reduced-density amorphous InGaZnO4 (ρ = 5.53 g cm⁻³), Ga atom (bonded to 4 O at 1.83 to 1.86 Å) (the lower in coupling of 2 such), quenched, defect-free, sample ID 4 by LAK on r²SCAN geometries (remark: such values missed their lab check; a learned potential made the glass) → nuclear quadrupole coupling constant C_Q of ⁷¹Ga -12.2 MHz